{"compound": "Zn2As2O7", "space_group": "No. 12", "method": "PBE+D3(BJ)", "hole effective mass (harmonic mean over directions) [m0]": 1.861}